Simulation summary

| Compound | Space group | Theory | Remark | ω_max(Γ) [cm⁻¹] |
|---|---|---|---|---|
| CrNi5 | Cmmm | PBEsol | without LO-TO splitting | 297 |